Calculated properties

α-cristobalite SiO₂(101) terminated by 4.9 non-geminal single silanol groups per nm², reaction O-HfCl3* + glycol → O-HfCl2(OCH2CH2OH)* + HCl (co-reactant's ligand exchange; following O-H* + HfCl4 → O-HfCl3* + HCl; the grafted Hf is bonded to one O and one OH of the surface), 1.63 nm² surface cell by r²SCAN+rVV10 -> new Hf-O bond length in the product 1.96 angstrom